Q: What does LAK on r2SCAN geometries give for an O atom (bonded to 3 Ga; 2.68 Å from the defect) at an O vacancy (charge 0; the missing O was bonded to 2 Ga and 1 Zn; nearest metals Zn at 1.6 Å, Ga at 1.6 Å, Ga at 1.6 Å, Ga at 3.1 Å and Ga at 3.3 Å) in amorphous In-Ga-Zn oxide (In:Ga:Zn = 1:2:1) (remark: such values missed their lab check; a learned potential made the glass)?
A: The quadrupole coupling C_Q of ¹⁷O is 6.15 MHz.